Simulation summary

[HSE06-D3(BJ)//r2SCAN+rVV10 with a ωB97M-V cluster correction] clean α-quartz SiO2(0001) terminated with Si–O–Si bridges, reaction SiH2(NEt2)2 → SiH2(NEt2)* + NEt2* (dissociative adsorption), 1.44 nm² supercell (remark: not checked against measurements; another bond may react more easily; may be largely strain): reaction energy (from the separated reactants to the product) = 2.92 eV
[HSE] monoclinic hafnium dioxide (space group P21/c, #14), C dopant on an O site paired with a Lu dopant on a Hf site, lowest-energy configuration for each charge state (remark: not checked against measurements): transition level above valence band (+2/0) = 3.13 eV, pressure coefficient of the transition level's height above the valence band (+2/0) = 14 meV/GPa, pressure coefficient of the transition level's depth below the conduction band (+2/0) = -13 meV/GPa